Computed values

[r2SCAN+D3(BJ)] CsNaSe in F4̄3m: highest Γ-point phonon frequency of the simulation cell = 122.3 cm⁻¹
[DFT-PBE] YScAl2N4 in Pmm2: highest Γ-point phonon frequency of the simulation cell = 684.9 cm⁻¹, directional harmonic mean hole mass ⟨1/mh*⟩⁻¹ = 0.422 mₑ
[SevenNet-l3i5+D3(BJ) (machine-learned potential)] BaPbF₂ClI in Pm: highest Γ-point phonon frequency of the simulation cell = 267.1 cm⁻¹
[DFT-PBEsol] ordered ZnSe₀.₅S₀.₅ in P2: highest Γ-point phonon frequency of the simulation cell = 324.6 cm⁻¹